First-principles data

Crystal & Space group & Case & Theory & Remark & E_surf [J/m²] \\
\hline
PtAu3(11-20) surface & P-6m2 & 7.0 Å thin film & DFT-PBEsol & - & 1.45 \\
MnPt2Cu6(100) surface & C2/m & 21.0 Å thin film & DFT (r2SCAN) & not the ground state & 1.86 \\
V3Mo(001) surface & Cmcm & 8.6 Å thin film & vdW-DF3-opt2 & doubtful: it includes the strain energy of another functional's geometry & 2.78 \\
Ti2Pd2Sn(10-11) surface & R-3m & 11.1 Å thin film & DFT-PBEsol & - & 1.80 \\
Ruddlesden-Popper barium orthostannate(100) surface & I4/mmm & 6.2 Å thin film & PET-OMat-S (machine-learned potential) & - & 0.85 \\
La3SnSb2 & Immm & (010) surface, 9.7 Å film & AM05 & - & 0.61 \\
antifluorite rubidium oxide(110) surface & - & 14.2 Å thin film & DFT (r2SCAN) & - & 0.30 \\
CaPdAs2(001) surface & Cmcm & 6.9 Å thin film & DFT (r2SCAN) & - & 0.55 \\
InGa2P3(100) surface & C2 & 17.7 Å thin film & HISS+SOC & doubtful: it includes the strain energy of another functional's geometry & 0.86 \\
BeCN2(110) surface & I-42d & 13.6 Å thin film & DFT-PBEsol & - & 0.31 \\
BeCu2I4(101) surface & I-42m & 21.0 Å thin film & WC & doubtful: it includes the strain energy of another functional's geometry & 0.11 \\
Ti2MoGe6(001) surface & C222 & 20.1 Å thin film & DFT (r2SCAN) & - & 1.58 \\
Au2Zn2Al(010) surface & Cmc2_1 & 13.7 Å thin film & PET-OMat-S (machine-learned potential) & - & 0.90 \\
NaBi3O4Br2 & Amm2 & (110) surface, 5.9 Å film & DFT-PBEsol & - & 0.59 \\
Sc3Rh4Zn(10-10) surface & R-3m & 3.8 Å thin film & HISS & doubtful: it includes the strain energy of another functional's geometry & 2.06 \\
Ag8Sn(001) surface & I4/mmm & 8.1 Å thin film & hybrid DFT (HSE06) & doubtful: it includes the strain energy of another functional's geometry & 0.79 \\
Ni5Ga6(001) surface & Immm & 11.9 Å thin film & DFT-PBEsol & - & 1.36 \\
Sc4Au2CuGa & R-3m & (11-20) surface, 11.7 Å film & DFT (r2SCAN) & - & 1.26 \\
CrRh(100) surface & Cmmm & 11.4 Å thin film & DFT (r2SCAN) & - & 2.98 \\
Hf5Ga(010) surface & Cmmm & 13.1 Å thin film & hybrid DFT (HSE06) & doubtful: it includes the strain energy of another functional's geometry & 2.06 \\
MgHfZn(100) surface & P4/nmm & 4.8 Å thin film & DFT (r2SCAN) & - & 1.47 \\
InGa2As2Sb(100) surface & Imm2 & 8.4 Å thin film & MS2 & doubtful: it includes the strain energy of another functional's geometry & 0.53 \\
TiAl2 & Pmmn & (001) surface, 8.4 Å film & DFT (LDA) & doubtful: it includes the strain energy of another functional's geometry & 1.67 \\
NiSn6Bi(110) surface & C2/m & 10.3 Å thin film & DFT-PBEsol & - & 0.59 \\